α-cristobalite SiO2(101) surface with a single-silanol density of 4.9 nm⁻², reaction O-AlEt2* + OH → O-AlEt(OH)* + Et (ligand's substitution by a radical; following O-H* + AlEt3 → O-AlEt2* + C2H6; the grafted Al is bonded to one O and one OH of the surface), 1.63 nm² cell by ωB97M-V//r2SCAN+rVV10 with a CCSD(T) cluster correction (remark: not checked against measurements; the surface has already gained unpaired spins) -> precursor-state adsorption energy before reaction (negative = bound) -2.46 eV
amorphous Si3N4 with 4.3 F and 4.3 NH per nm², etch step (*N)2(*NH)SiF + HF(g) → (*N)2SiF2···*NH2 (HF adding across the Si-N back bond (to *NH)), at the Si that starts bonded to F at 1.59, N at 1.69, N at 1.80 and N at 1.84 Å, 1.16 nm² cell by r2SCAN+rVV10 (remark: not checked against measurements; one patch of a glass that a learned potential made; one site of one small amorphous model; the surface is metastable, as it has a lower form) -> adsorption energy of the pre-reaction complex (negative if exothermic) -0.50 eV